Simulation summary

According to PBEsol, Ga<sub>2</sub>PN (space group P4/mmm) (-2.4% biaxial strain in the (001) plane) has a volume of 12.8 Å^3/atom.

According to PBEsol, Al<sub>3</sub>PSb<sub>2</sub> (space group I-4m2) has a volume of 26.1 Å^3/atom.